DFT results

Task: estimate the DFT (r2SCAN) result for AgSbO3 [C2/m].
Answer: mean Bader charge on silver atoms 0.69 e, mean Bader charge on antimony atoms 3.02 e and mean Bader charge on oxygen atoms -1.24 e

Task: estimate the DFT (r2SCAN) result for Ag2Au6Zn3 [C2/m].
Answer: ΔEf -0.14 eV atom⁻¹